First-principles data

According to r2SCAN, Ti_Ru at the Σ5(210)[001] STGB in RuAl (CsCl structure) (solute coverage 2.51 atoms/nm²) (remark: the solute changed the boundary's structure) has a shortest Ti-Ru distance of 2.55 Å, a shortest Ti-Al distance of 2.77 Å, a shortest Ti-Ti distance of 2.98 Å and an expansion normal to the boundary, relative to the clean one of 0.01 Å.